Crystal & Space group & Case & Method & Remark & Hole effective mass m_h* harmonically averaged over directions [mₑ] \\
\hline
BaSe2Mo2O11 & Cmc2_1 & +2.25% biaxial strain parallel to (010) & GGA-PBEsol & doubtful & 4.026 \\